Calculated properties

Q: What does r2SCAN ΔSCF on r2SCAN+rVV10 geometries give for a surface Hf atom (bonded to 5 F and O, and to N of the adsorbate; 1.7 Å below the adsorbate-free surface's top heavy atom) beside intact adsorbed N2H4 on amorphous HfO2 with 6.7 F per nm² (coverage 0.84 per nm²) (remark: its lab check passed, but had no case like this; one small patch, and a learned potential made the glass; the surface is metastable, as it has a lower form; its calibration, in a metal, may not carry over; a bond of the surface opens; less sure for a transition metal in a compound)?
A: The EB(Hf 4f7/2) (adsorbate-free surface E_vac = 0, calibrated to one experimental line) is 23.22 eV.

Task: estimate the r2SCAN ΔSCF on r2SCAN+rVV10 geometries result for a Hf atom (in a molecule with no bond to the surface; bonded to 12 C) of intact adsorbed HfCp2Me2 on amorphous Al₂O₃ with a surface OH density of 7.2 nm⁻² (coverage 0.90 per nm²) (remark: its lab check passed, but had no case like this; one small patch, and a learned potential made the glass; the surface is metastable, as it has a lower form; its calibration, in a metal, may not carry over; less sure for a transition metal in a compound).
Answer: EB(Hf 4f7/2) (adsorbate-free surface E_vac = 0, calibrated to one experimental line) 20.33 eV